Si₀.₅Ge₀.₅(100)-(2×1), with one F on each dimer atom, etch step H(g) → H (on its neighbour Si), with the surface's Ge-Si parted (the first reaction of H• near the Ge-Si dimer bond of (*Si)2(*SiF)GeF), near the site: one Si atom starts bonded to F at 1.59, Ge at 2.38, Ge at 2.39, Ge at 2.46 Å, 1.22 nm² cell by r²SCAN+rVV10 (remark: its electronic state is in doubt; one random arrangement of the alloy) → bond length of the newly formed Si–H bond in the product state 1.49 Å